freestanding (011)-oriented nonpolar Pbcn Hf0.5Zr0.5O2 thin film with a thickness of 12 cation layers, indexed with a = 4.9 Å, b = 5.7 Å, c = 5.2 Å, alternating Hf/Zr layers, no adsorbates
functional: one-shot HSE06 on r²SCAN+rVV10 orbitals and geometries
remark: not checked against measurements; the k-mesh can miss a band edge
bulk-based electron affinity of the surface with the higher vacuum level: 2.39 eV
EA (bulk band edge, lower-vacuum-level surface): 2.00 eV

free-standing (001)-cut slab of Pbca TiO2 (brookite) containing 6 layers of metal atoms, planes indexed using lattice constants 9.2, 5.4, 5.1 Å, after adsorption of 7 H2O on each face of the 50 Å² cell
functional: r²SCAN+rVV10
remark: not checked against measurements; some molecules are loosely bound and turn easily; sensitive to the arrangement of H; the k-mesh can miss a band edge
χ (bulk CBM, two-surface average): 4.13 eV

isolated slab with 6 metal-atom layers built from bulk P42/nmc HfO2 in the (110) orientation, 3.6 × 3.6 × 5.2 Å cell setting, -1.5% equibiaxial strain, adsorbate-free
functional: one-shot HSE06 on r²SCAN+rVV10 orbitals and geometries
remark: not checked against measurements; it may have no barrier to the lower form; only metastable; the k-mesh can miss a band edge
χ (bulk CBM, two-surface average): 2.84 eV

a free-standing (010) film of 6 cation layers cut from polar orthorhombic (Pca21) ZrO2, polar axis c, with 1 × (O replaced by NH) on each face per 27 Å² cell
functional: HSE06 on r²SCAN+rVV10 geometries
remark: not checked against measurements; sensitive to the arrangement of H; the k-mesh can miss a band edge
χ (bulk CBM, two-surface average): 2.05 eV